According to HSE06 with spin-orbit coupling where it matters, over all directions, CuGe$_{12}$Si$_{16}$P$_{3}$ (P1, triclinic) (carriers: electrons) has an effective mass of electrons of 0.34 m₀. At the HSE level, Cd2ZnTe3 (Cc) shows an average volume per atom of 33.1 Å³/atom.